Simulation summary

## Ba2PdGa7 [P-4m2]
DFT (r2SCAN) results
plasma energy ħω_p: 4.02 eV
rms Fermi velocity ⟨v_F²⟩^(1/2): 5.18 ×10⁵ m/s
ρλ: 18.8 ×10⁻¹⁶ Ω m²
plasma frequency along the direction where it is lowest: 3.20 eV
largest intraband plasma frequency: 4.37 eV
product of resistivity and electron mean free path along the most favourable axis: 16.0 ×10⁻¹⁶ Ω m²

## TaNbIn [I4mm]
DFT (r2SCAN) results
plasma energy ħω_p: 4.15 eV
rms Fermi velocity ⟨v_F²⟩^(1/2): 4.42 ×10⁵ m/s
ρλ: 13.0 ×10⁻¹⁶ Ω m²
plasma frequency along the direction where it is lowest: 2.22 eV
largest intraband plasma frequency: 4.84 eV
product of resistivity and electron mean free path along the most favourable axis: 9.61 ×10⁻¹⁶ Ω m²